Calculated properties

With PBEsol+SOC, we obtain for rhodium silver germanide (Rh2AgGe) (Fm-3m) a c44 of 20.50 GPa, a VRH Poisson's ratio of 0.439, a longitudinal sound velocity vl (polycrystalline) of 4.667 km s⁻¹, a shear sound speed (polycrystalline) of 1.541 km s⁻¹ and a θD from the mean sound velocity of 215.2 K.
With r2SCAN meta-GGA, we obtain for CsCl-type RhGa a c44 of 79.55 GPa, a VRH Poisson's ratio of 0.362, a longitudinal sound velocity vl (polycrystalline) of 5.270 km s⁻¹, a shear sound speed (polycrystalline) of 2.451 km s⁻¹ and a θD from the mean sound velocity of 344.4 K.
With SevenNet-l3i5 (machine-learned potential), we obtain for Ta8CP3 (P422) a c44 of 88.22 GPa, a VRH Poisson's ratio of 0.339, a longitudinal sound velocity vl (polycrystalline) of 4.861 km s⁻¹, a shear sound speed (polycrystalline) of 2.400 km s⁻¹ and a θD from the mean sound velocity of 324.3 K.
With PET-OMat-S (machine-learned potential), we obtain for strontium lanthanum platinum phosphide (SrLaPt2P2) (P-3m1) a c44 of 32.26 GPa, a VRH Poisson's ratio of 0.330, a longitudinal sound velocity vl (polycrystalline) of 4.035 km s⁻¹, a shear sound speed (polycrystalline) of 2.033 km s⁻¹ and a θD from the mean sound velocity of 242.7 K.